| Formula | Space group | System | Functional | Remark | Result |
|---|---|---|---|---|---|
| SrNiTeO6 | P312 | +1.2% biaxial strain in the (0001) plane | DFT-PBEsol | doubtful | direction-averaged optical dielectric constant 5.581; direction-averaged n(0) 2.362 |
| Al3InPAs3 | Pmm2 | -1% uniaxial strain along [010] | optB88-vdW | - | strain energy 0.778 meV atom⁻¹; applied uniaxial stress (σ > 0 for tension) -1.033 GPa |
| Y2ZrN3 (yttrium zirconium nitride) | P-3m1 | - | PET-OMAD-S (machine-learned potential) | without LO-TO splitting | maximum zone-center phonon frequency (no LO-TO splitting) 509 cm-1 |
| NaHgBiS4 (sodium mercury bismuth sulfide) | I-4 | - | DFT-PBEsol | doubtful | total (electronic + ionic) dielectric constant 14.9 |
| ordered MgSe0.5Te0.5 | R-3m | -1.6% biaxial strain in the (0001) plane | hybrid DFT (HSE06) | - | calculated bandgap energy 1.01 eV |
| Nb2S5 | C2/m | - | DFT-PBEsol | - | average distance from the S site to its first coordination shell 2.379 angstrom |
| V-Mn-In compound VMnIn | I4mm | - | DFT (LDA) | - | formation enthalpy 0.05 eV/atom |
| Co-Ni-Al compound CoNiAl2 | Cm | - | hybrid DFT (HSE06) | - | average DOS within approximately ±0.2 eV of the Fermi level 0.330 states/eV per atom; mean Fermi speed 5.270 10⁵ m/s |
| KBaSb (potassium barium antimonide) | F-43m | - | PBEsol+D3(BJ) | - | formation enthalpy -0.75 eV/atom |
| Ca-In-Bi compound CaIn4Bi2 | C2/m | - | hybrid DFT (HSE06) | - | volume 28.4 Å3/atom |
| Al3P2As | P3m1 | at 3 GPa | DFT (r2SCAN) | - | calculated minimum vertical band gap 2.868 eV |
| B3NP2 | Imm2 | +3% uniaxial strain along [010] | M11-L | - | calculated bandgap energy 0.96 eV |